DFT results

compound  space group  case  method  remark  result
SrSnS2  P4/mmm  -  hybrid DFT (HSE06)  without LO-TO splitting  highest zone-center phonon 231 cm-1
L12 Ni3V  -  -  r²SCAN+SOC  -  magnetic moment 0.28 μB/atom
RbAlBr6  P1  -  MACE-MPA-0 (machine-learned potential)  -  volume 43.7 Å³/atom
rhombohedral KLiNb2O6  R3m  -  DFT (PBEsol)  -  lowest optical phonon at the zone centre (negative if imaginary) -51.82 cm⁻¹; mean electronic relative permittivity 5.185; long-wavelength refractive index (mean over directions) 2.277; birefringence (extraordinary less ordinary index) -0.123
rhombohedral InLiTe2  R-3m  -  LDA (VWN)  -  density of states within about 0.2 eV of the Fermi level 0.310 states/eV per atom; mean Fermi velocity 3.293 10⁵ m/s
tetragonal AuInTe2  I-42d  -  Hartree-Fock  -  volume 36.5 Å³/atom
rhombohedral CsF6PRb2  R3  -  hybrid DFT (HSE06)  -  calculated smallest direct gap 6.129 eV
Mg3Sc2Ru  P4/mmm  -  DFT (r2SCAN)  -  density of states within about 0.2 eV of the Fermi level 0.406 states/eV per atom
trigonal Be5CdTe6  P31m  -  rMS-RPBEl  -  formation energy -0.40 eV/atom
trigonal AlGa3Sb4  P3m1  -  DFT (r2SCAN)  without LO-TO splitting  highest zone-center phonon 324 cm-1
Zr2Se  P63/mmc  +0.5% biaxial strain in the (11-20) plane  hybrid DFT (HSE06)  -  calculated band gap 0.00 eV
monoclinic Be2Br6CsK  Cm  -  MN12-SX  -  calculated smallest direct gap 4.869 eV
tetragonal AgCRuSc2  P4/mmm  -  vdW-DF2  without LO-TO splitting  highest zone-center phonon 677 cm-1
Mo2H  I41/amd  on the lattice of V2H  DFT (PBEsol)  -  resistivity from phonons at 300 K (in the basal plane) 42.93 μΩ cm; resistivity from phonons at 300 K (along c) 40.62 μΩ cm; electron-phonon coupling constant λ 1.365; electrons' mean free path at 300 K 1.888 nm
tetragonal CdRu2Y3  P4/mmm  -  PET-OMat-S (machine-learned potential)  -  volume 22.2 Å³/atom
tetragonal Cd4CsP3  P4/mmm  -  DFT (PBEsol)  -  elastic Debye temperature 203.3 K